First-principles data

When N on O's site next to Sc on Hf's site in HfO2 in Pca21 (charge +3, spin 1/2, on the O site with 3 Hf at a mean 2.10 Å, about C1 symmetry, nucleus: Sc with 6 O at 1.96 to 2.27 Å and 1 N at 2.29 Å, part of the defect, 2.29 Å from the atom with the most spin) is calculated with DD-PBE0 on HSE06 geometries (remark: transition-metal guests' couplings missed their lab check; the electron may be partly the host's own), the isotropic ⁴⁵Sc hyperfine coupling a is -18.4 MHz and the axial ⁴⁵Sc hyperfine coupling b (A∥ = a + 2b) is 3.57 MHz.

When Sc on Al's site next to Zr on Al's site in wurtzite AlN in P63mc (charge -1, spin 1, about Cs symmetry, nucleus: Sc with 4 N at 2.07 to 2.13 Å, part of the defect, 2.79 Å from the atom with the most spin) is calculated with r2SCAN on HSE06 geometries (remark: transition-metal guests' couplings missed their lab check; the orbital term is left out, and may be large), the isotropic ⁴⁵Sc hyperfine coupling a is 15.6 MHz and the axial ⁴⁵Sc hyperfine coupling b (A∥ = a + 2b) is 7.44 MHz.